Simulation summary

PET-OMAD-S (machine-learned potential) predicts that B2 MgSc has an incompressibility of 47 GPa.